* SrMgF4 (Cmc21): DFT (r2SCAN) heat of formation -4.02 eV/atom